compound; space group; theory; lattice vibrational free energy at 50 K [meV/atom]; lattice vibrational free energy at 100 K [meV/atom]; lattice vibrational free energy at 200 K [meV/atom]; lattice vibrational free energy at 298 K [meV/atom]; lattice vibrational free energy at 600 K [meV/atom]; lattice vibrational free energy at 1000 K [meV/atom]
CsSe3TbZn; Cmcm; r2SCAN+rVV10; 21; 14; -13; -51; -213; -489
Br3Tc; Pmmn; r2SCAN+rVV10; 25; 19; -5; -41; -194; -457
O7V2Y2; P-1; r2SCAN+U; 67; 66; 57; 40; -47; -217
AlO6ScZn3; R3m; r2SCAN; 69; 67; 60; 45; -36; -199
F5Mn3O; C2/m; r2SCAN+U; 50; 48; 36; 16; -87; -281
S5SnTb2; Pbam; r2SCAN; 36; 32; 16; -11; -137; -361
B2GdLi3O6; P21/c; r2SCAN; 95; 94; 88; 75; 7; -134
Ca3GaN3; Cmcm; r2SCAN; 56; 54; 44; 26; -69; -251
Se3SiTl2; P-1; r2SCAN+rVV10; 23; 13; -20; -63; -240; -533
ullmannite-type BiIrSe; -; r2SCAN; 27; 23; 2; -30; -171; -419
Ba2La2Se5; Cmce; r2SCAN+rVV10; 20; 13; -14; -53; -216; -492
double perovskite LiO6OsSm2; -; r2SCAN; 62; 61; 51; 33; -58; -234
CuGaTe4Zn2; I-42m; r2SCAN+rVV10; 23; 17; -8; -44; -199; -465
Ga3Ge2O14Sr3Ta; P321; r2SCAN; 67; 65; 54; 36; -56; -232
Cr2GaKO8; C2/m; r2SCAN; 75; 72; 61; 43; -48; -222
AlKS4Si; I-4; r2SCAN+rVV10; 48; 45; 29; 5; -108; -315